Relaxed structures from a DFT study of In on Ga's site next to Sn on Ga's site in GaN (P63mc)

They can include metastable forms, forms that only their symmetry keeps from distorting, and reference structures, such as a clean host or a free molecule. Many lattices were held, and may come from another functional. Learned potentials proposed many of the starting structures, and made any amorphous part.

A supercell with the defect (76 Ga, 1 In, 78 N and 1 Sn atoms, charge +1), relaxed in r2SCAN:
156
Lattice="11.1438 -2.7574 5.1846 -1.592 -8.2721 10.3692 6.3679 -5.5148 -10.3692" pbc="T T T"
N 7.958 -6.437 -8.401
Ga 6.361 -7.35 -7.769
N 9.543 -7.353 -5.822
N 12.7 -7.359 -5.829
N 6.365 -7.348 -5.82
N 4.767 -4.606 -5.791
Ga 6.375 -9.184 -5.197
Ga 4.772 -6.442 -5.171
Ga 7.958 -6.438 -5.172
Ga 11.127 -6.434 -5.182
N 6.382 -9.188 -3.245
N 9.569 -9.178 -3.235
N 12.74 -9.189 -3.236
N 15.918 -9.189 -3.232
N 4.776 -6.446 -3.223
N 7.963 -6.435 -3.225
N 11.146 -6.432 -3.232
N 3.186 -3.701 -3.227
N 6.367 -3.679 -3.228
Ga 7.985 -10.059 -2.588
Ga 11.155 -10.104 -2.592
Ga 14.326 -10.109 -2.594
Ga 4.756 -10.029 -2.615
Ga 12.733 -7.353 -2.593
Ga 6.373 -7.345 -2.588
Ga 9.558 -7.343 -2.589
Ga 4.784 -4.609 -2.592
Ga 7.959 -4.594 -2.593
Ga 15.897 -7.368 -2.545
N 4.778 -9.958 -0.691
N 11.137 -4.606 -0.65
N 6.492 -12.939 -0.605
N 7.96 -10.113 -0.638
N 11.145 -10.109 -0.64
N 14.325 -10.105 -0.643
N 9.551 -7.355 -0.639
N 12.734 -7.352 -0.64
N 3.169 -7.321 -0.638
N 6.382 -7.329 -0.639
N 4.783 -4.599 -0.641
N 7.962 -4.59 -0.642
N 3.199 -1.861 -0.639
In 4.736 -11.927 0.039
Ga 8.03 -11.936 0.037
Ga 11.165 -11.943 0.007
Ga 14.322 -11.938 -0.011
Ga 6.386 -9.151 0.006
Ga 9.559 -9.187 0.005
Ga 12.735 -9.188 0
Ga 4.78 -6.431 -0.002
Ga 7.968 -6.422 0
Ga 11.142 -6.444 -0.003
Ga 14.324 -6.444 0.008
Ga 3.194 -3.696 0.002
Ga 6.37 -3.678 -0.002
Ga 9.551 -3.682 -0.014
Ga 1.613 -0.987 0.034
N 14.303 -11.928 1.938
N 9.551 -3.689 1.938
N 9.539 -14.702 1.952
N 7.961 -11.95 1.972
N 11.14 -11.946 1.957
N 3.189 -9.193 1.951
N 6.367 -9.195 1.957
N 9.546 -9.2 1.955
N 12.725 -9.19 1.952
N 11.135 -6.455 1.951
N 1.59 -6.432 1.963
N 4.779 -6.436 1.95
N 7.961 -6.439 1.952
N 3.188 -3.677 1.951
N 6.366 -3.677 1.95
N 4.773 -11.949 2.13
Ga 6.385 -12.88 2.64
Ga 9.557 -12.869 2.605
Ga 12.727 -12.863 2.594
Ga 4.777 -10.086 2.641
Ga 7.957 -10.109 2.606
Ga 11.139 -10.11 2.598
Ga 14.314 -10.095 2.596
Ga 3.19 -7.353 2.582
Ga 6.369 -7.353 2.592
Ga 9.542 -7.367 2.595
Ga 12.73 -7.361 2.598
Ga 1.594 -4.586 2.581
Ga 4.776 -4.599 2.59
Ga 7.948 -4.605 2.59
Ga 11.108 -4.641 2.594
Ga 3.185 -1.844 2.6
Ga 6.346 -1.84 2.59
N 14.195 -15.7 4.492
N 12.737 -12.869 4.549
N 1.605 -10.122 4.538
N 3.196 -7.358 4.535
N 6.368 -7.362 4.544
N 9.551 -7.357 4.548
N 12.731 -7.345 4.55
N 1.597 -4.582 4.532
N 4.772 -4.6 4.542
N 7.94 -4.62 4.54
N 11.141 -4.591 4.544
N 6.379 -12.873 4.579
N 9.554 -12.866 4.554
N 4.776 -10.101 4.582
N 7.959 -10.11 4.556
N 11.141 -10.109 4.552
Ga 1.624 -6.415 5.126
Ga 12.684 -14.713 5.183
Ga 4.776 -11.953 5.187
Ga 7.965 -11.947 5.197
Ga 11.144 -11.946 5.19
Ga 14.308 -11.905 5.184
Ga 3.183 -9.189 5.191
Ga 6.371 -9.19 5.199
Ga 9.551 -9.194 5.192
Ga 12.724 -9.18 5.19
Ga 4.786 -6.435 5.177
Ga 7.953 -6.447 5.184
Ga 11.138 -6.439 5.186
Ga 3.191 -3.672 5.18
Ga 6.36 -3.681 5.181
Ga 9.52 -3.711 5.186
N 12.737 -14.711 7.136
N 7.962 -11.946 7.145
N 11.149 -11.948 7.148
N 3.177 -9.188 7.145
N 6.369 -9.19 7.147
N 9.554 -9.191 7.149
N 1.688 -6.382 7.093
N 4.8 -6.427 7.13
N 7.966 -6.432 7.135
N 11.144 -6.428 7.136
Sn 0.023 -7.366 7.729
Ga 9.55 -12.871 7.767
Ga 12.745 -12.874 7.768
Ga 1.626 -10.161 7.786
Ga 4.78 -10.117 7.775
Ga 7.958 -10.111 7.775
Ga 11.144 -10.11 7.778
Ga 3.249 -7.356 7.785
Ga 6.383 -7.351 7.776
Ga 9.555 -7.346 7.77
N 4.773 -10.113 9.725
N 7.953 -10.111 9.73
N 3.215 -7.354 9.73
N 6.375 -7.351 9.724
N 9.554 -7.34 9.727
N 11.145 -10.11 9.763
Ga 11.145 -11.986 10.309
Ga 9.527 -9.173 10.325
Ga 3.189 -9.195 10.373
Ga 6.355 -9.186 10.356
N 11.144 -12.058 12.277
N 6.334 -9.18 12.304
N 9.47 -9.145 12.311
Ga 7.878 -10.133 12.937
